DFT results

crystal  space group  case  theory  MFA Curie temperature from linear-response Jij [K]
Sc2Fe3Co  R-3m  transition: Curie  PBE linear response, mean field  1271